Calculated properties

reaction cyclo[CCCHCHCHCH]* → CCHCHCHCHC* on Si-terminated C54-TiSi2(111)
functional: harmonic transition-state theory on RPBE//rev-vdW-DF2
remark: the surface itself rearranges; a much lower path may exist
log10 of the forward rate constant in s⁻¹ (200 °C): -11.6
log10 of the forward rate constant in s⁻¹ (300 °C): -7.3
log10 of the forward rate constant in s⁻¹ (400 °C): -4.3
log10 of the backward rate constant in s⁻¹ (300 °C): 3.7

the gas-phase reaction Mo(C2Me2)(CO)5 → Mo(C2Me2)(CO)4 + CO, C2Me2: 2-butyne
functional: a collision-limit estimate on PBE0-D3(BJ)
remark: not checked against measurements
log10 of an upper bound on the high-pressure rate constant in s⁻¹ (200 °C): 7.0
log10 of an upper bound on the high-pressure rate constant in s⁻¹ (300 °C): 8.8
log10 of an upper bound on the high-pressure rate constant in s⁻¹ (400 °C): 10.1